First-principles data

We ran rev-vdW-DF2 on gaseous Os(C7H8)(C6H8) (C7H8 has SMILES Cc1ccccc1, C6H8 has SMILES C1=CCCC=C1) (from the crystal with space group P-1, 2 formula units per primitive cell, hypothetical packing copied from the Ru analogue) and found that its dipole moment is 1.73 D, its lowest harmonic wavenumber is 30 cm-1 and its mean Os-C bond length is 2.207 Å.
When gaseous ZnMe2 (name: dimethylzinc) is calculated with ωB97M-V without VV10//ωB97X-D3(BJ), the dipole moment is 0.00 D.
We ran scalar-relativistic r2SCAN on the Ni + Au system (two neutral atoms in free space) (lowest electronic state located, positive if the negative end points away from Au) and found that its dipole moment (1.4 Å apart) is 0.00 D, its dipole moment (1.5 Å apart) is -0.52 D, its dipole moment (1.6 Å apart) is -0.71 D, its dipole moment (1.8 Å apart) is -1.09 D, its dipole moment (2 Å apart) is -1.42 D and its dipole moment (2.2 Å apart) is -1.63 D.
When gaseous Sn(C5H4NSe)2(Me)2 (C5H4NSe has SMILES [Se-]c1ccccn1) (from the crystal with space group Pna21, 8 formula units per primitive cell) is calculated with rev-vdW-DF2, the dipole moment is 4.38 D, the mean Sn-Se bond length is 2.655 Å and the mean Sn-C bond length is 2.156 Å.